{"compound": "[Ga(C2H4N4)(OH)(H2O)4]2+ (solvent: water)", "system": "octahedral, singlet, ligand bound by 1 ring N, protonated at ring N; ligand, in any protonation state: 3-amino-1,2,4-triazole", "method": "B3LYP-D4/C-PCM with no outer waters", "largest harmonic vibrational wave number ν̃ [cm^-1]": 3822}
{"compound": "yttrium–indium neutral-atom pair in isolation", "system": "lowest state found, referenced to the free atoms", "method": "scalar-relativistic Hartree-Fock", "remark": "not checked against measurements", "potential energy of interaction with the atoms 0.7 Å apart [eV]": 966.4, "potential energy of interaction with the atoms 0.8 Å apart [eV]": 580.4, "potential energy of interaction with the atoms 0.9 Å apart [eV]": 356.3, "potential energy of interaction with the atoms 1 Å apart [eV]": 227.7, "potential energy of interaction with the atoms 1.1 Å apart [eV]": 150.9, "potential energy of interaction with the atoms 1.2 Å apart [eV]": 102.7}